| Formula | Space group | Functional | Remark | Mixing energy relative to CaMg2CdSe4 and CaMg2CdTe4 in the I4/mmm structure [meV/atom] |
|---|---|---|---|---|
| orthorhombic CaMg2CdTeSe3 | Immm, orthorhombic | DFT (r2SCAN) | doubtful: the cell and its end members may not have kept one structure | 36.81 |